amorphous SiO2–Al2O3 (94.2 mol% SiO2, 5.8 mol% Al2O3) by r²SCAN+rVV10 (remark: a learned potential made the glass) → average Z*(Al) 2.59 e, average Z*(O) -1.61 e, average Z*(Si) 3.20 e
amorphous SiO2–B2O3–GeO2 (61.4 mol% SiO2, 20.5 mol% B2O3, 18.1 mol% GeO2) by r²SCAN+rVV10 (remark: a learned potential made the glass; the cells have voids) → average Z*(B) 2.17 e, average Z*(Ge) 3.18 e, average Z*(O) -1.56 e, average Z*(Si) 3.23 e
amorphous Al2O3–HfO2 (33.3 mol% Al2O3, 66.7 mol% HfO2) by r²SCAN+rVV10 (remark: a learned potential made the glass) → average Z*(Al) 2.96 e, average Z*(Hf) 4.76 e, average Z*(O) -2.21 e
amorphous Ti64Si36 oxide by r²SCAN+rVV10 (remark: a learned potential made the glass) → average Z*(O) -2.21 e, average Z*(Si) 3.93 e, average Z*(Ti) 4.72 e
amorphous Al2O3–ZrO2–La2O3–TiO2 (43.8 mol% Al2O3, 26.6 mol% ZrO2, 12.5 mol% La2O3, 17.2 mol% TiO2) by r²SCAN+rVV10 (remark: a learned potential made the glass) → average Z*(Al) 2.87 e, average Z*(La) 4.13 e, average Z*(O) -2.17 e, average Z*(Ti) 4.35 e, average Z*(Zr) 4.78 e
amorphous Al2O3–SrO (65.3 mol% Al2O3, 34.7 mol% SrO) by r²SCAN+rVV10 (remark: a learned potential made the glass) → average Z*(Al) 2.61 e, average Z*(O) -1.85 e, average Z*(Sr) 2.43 e
amorphous HfO2–Nb2O5–TiO2 (64.4 mol% HfO2, 13 mol% Nb2O5, 22.6 mol% TiO2) by r²SCAN+rVV10 (remark: a learned potential made the glass) → average Z*(Hf) 5.23 e, average Z*(Nb) 5.84 e, average Z*(O) -2.50 e, average Z*(Ti) 4.89 e
amorphous SiO2–B2O3 (84.4 mol% SiO2, 15.6 mol% B2O3) by r²SCAN+rVV10 (remark: a learned potential made the glass; the cells have voids) → average Z*(B) 2.21 e, average Z*(O) -1.57 e, average Z*(Si) 3.19 e
amorphous Si0.95Al0.05O0.91N0.71 by r²SCAN+rVV10 (remark: a learned potential made the glass) → average Z*(Al) 2.70 e, average Z*(N) -2.15 e, average Z*(O) -1.81 e, average Z*(Si) 3.19 e
amorphous Y2O3–HfO2–TiO2 (37 mol% Y2O3, 46.6 mol% HfO2, 16.4 mol% TiO2) by r²SCAN+rVV10 (remark: a learned potential made the glass) → average Z*(Hf) 4.86 e, average Z*(O) -2.48 e, average Z*(Ti) 4.57 e, average Z*(Y) 3.84 e
amorphous Ge36S50Se14 by r²SCAN+rVV10 (remark: a learned potential made the glass) → average Z*(Ge) 2.48 e, average Z*(S) -1.46 e, average Z*(Se) -1.20 e
amorphous ZrO2–La2O3–HfO2 (63.9 mol% ZrO2, 18.3 mol% La2O3, 17.8 mol% HfO2) by r²SCAN+rVV10 (remark: a learned potential made the glass) → average Z*(Hf) 4.97 e, average Z*(La) 4.26 e, average Z*(O) -2.59 e, average Z*(Zr) 5.02 e
amorphous La0.6Zr0.4O1.46N0.16 by r²SCAN+rVV10 (remark: a learned potential made the glass) → average Z*(La) 4.16 e, average Z*(N) -3.24 e, average Z*(O) -2.68 e, average Z*(Zr) 4.82 e
amorphous Nb2O5–HfO2–Y2O3–ZrO2 (36.4 mol% Nb2O5, 39.4 mol% HfO2, 15.2 mol% Y2O3, 9.1 mol% ZrO2) by r²SCAN+rVV10 (remark: a learned potential made the glass) → average Z*(Hf) 5.19 e, average Z*(Nb) 5.72 e, average Z*(O) -2.45 e, average Z*(Y) 4.17 e, average Z*(Zr) 5.26 e
amorphous Si0.89Zr0.11ON0.67 by r²SCAN+rVV10 (remark: a learned potential made the glass) → average Z*(N) -2.26 e, average Z*(O) -1.92 e, average Z*(Si) 3.31 e, average Z*(Zr) 4.32 e
amorphous HfO2–Ta2O5 (88.9 mol% HfO2, 11.1 mol% Ta2O5) by r²SCAN+rVV10 (remark: a learned potential made the glass) → average Z*(Hf) 5.05 e, average Z*(O) -2.49 e, average Z*(Ta) 5.96 e